## quadruple perovskite Cu3Fe4LaO12, neutral antisite copper on the iron sublattice (CuFe), 40-atom supercell
DFT-PBEsol results
density of states within about 0.4 eV of the Fermi level: 0.518 states/eV per atom
largest spin moment on one atom: 2.397 μB

## SnCd6Si5P9As3 in No. 1, distant dopant pair
DFT-PBEsol results
interaction energy of the pair (negative for attraction): -0.029 eV

## anatase TiO2 in I41/amd
HSE12s results
theoretical band gap: 4.06 eV
expt.: band gap = 3.2 eV (anatase, bulk)

## MgSc3S in Pm-3m, Se substituting for S, 12.5% Se
DFT-PBEsol results
density of states within about 0.4 eV of the Fermi level: 0.930 states/eV per atom

## wurtzite ZnSe in P63mc, Sc substituting for Zn, 1 in 24
mBEEF results
remark: doubtful: it includes the strain energy of another functional's geometry
substitution energy: -0.65 eV

## Mg5CdS6 in C2/m, (010) surface, 5.5 Å film
DFT-HSE06 results
ionization energy: 4.93 eV

## VTi2ScO6 in No. 146, neutral titanium monovacancy (v_Ti) (site 2 of 2), 40-atom supercell
r2SCAN+rVV10 results
density of states within about 0.4 eV of the Fermi level: 0.277 states/eV per atom
spin polarisation near the Fermi level: 50.90 %
net spin moment of the cell: 11.98 μB
largest spin moment on one atom: 1.960 μB

## BaPbHfZrO6 in F-43m
SevenNet-l3i5 (machine-learned potential) results
energy of mixing from BaPbHf2O6 and BaPbZr2O6 in the Fm-3m structure: -1.358 meV/atom

## AlCo3Zr2 (10-10) surface in No. 194, 13.1 Å thick film
DFT-PBEsol results
surface energy: 2.55 J/m2

## Ni7Nb in No. 187, neutral antisite niobium on the nickel sublattice (NbNi) (site 3 of 3), 24-atom supercell, Nb-rich conditions
AM05 results
remark: doubtful: it includes the strain energy of another functional's geometry
formation energy: 0.18 eV

## RhCuSrSb2 (100) surface in No. 129, 6.8 Å thick film
PBEsol+DMFT results
theoretical band gap: 0.00 eV

## CaCsHF2 in No. 123, bismuth atom occupying a calcium lattice site (BiCa), substitution level 1/6
r2SCAN0 results
remark: doubtful
theoretical widest gap near the Fermi level: 2.828 eV